Calculated properties

crystal & symmetry & system & theory & remark & result \\
\hline
(100)-oriented Pt$_5$Cu surface & #12 & 17.4 Å thin film & GGA-PBEsol & - & surface energy σ 2.13 J m-2 \\
Mg3Ga2Si3N8 & P-4 & neutral Mg-on-Ga antisite (site 2 of 2), 32-atom cell & r²SCAN & - & average outward displacement of the defect's nearest neighbors 0.065 angstrom; maximum displacement of a host atom from its unrelaxed position 0.066 angstrom \\
La$_2$Rh$_5$B$_4$ & #69 & Au dopant on a Rh site (site 1 of 3), substituted fraction x = 1/15 & r2SCAN+rVV10 & - & ΔE$_{sub}$ 1.98 eV \\
ScZr2Zn3 & P4/mmm & - & r²SCAN & - & D(E) averaged from about 0.2 eV below to about 0.2 eV above E$_F$ 0.692 states/eV per atom \\
La$_3$PuBr$_{12}$ & #174 & - & PET-OMat-S (machine-learned potential) & - & volume 31.8 Å3/atom \\
Ti$_3$Mo$_2$Cu & #123 & neutral antisite Cu on the Mo sublattice, vs. pure elements, 24 atoms/cell & MS0 & doubtful: it includes the strain energy of another functional's geometry & formation energy E$_f$ -0.31 eV \\
Pd3PtNi4Ge2Ti2 & I4mm & - & r²SCAN & doubtful: the average over energy may be far from the value at the Fermi level itself, and can even change the other way & D(E) averaged from about 0.4 eV below to about 0.4 eV above E$_F$ 0.499 states/eV per atom \\
Nb3WAl2C2 & P3m1 & neutral W interstitial, 32-atom cell & HSE & - & D(E) averaged from about 0.4 eV below to about 0.4 eV above E$_F$ 0.332 states/eV per atom \\